| formula | case | theory | remark | intensity-weighted mean harmonic frequency [cm⁻¹] |
|---|---|---|---|---|
| α-cristobalite SiO₂(101) with a single-silanol density of 4.9 nm⁻² | band of the Si-O stretch of OH bonded to Si (mixed with the bend of OH bonded to Si; motion of the slab's own bonds; 8 modes per cell) at the reacting site before the step O-H* + HfBr4 → O-HfBr3* + HBr, cell covering 1.6 square nanometres | rev-vdW-DF2 | such values missed their lab check in r2SCAN+rVV10 | 899 |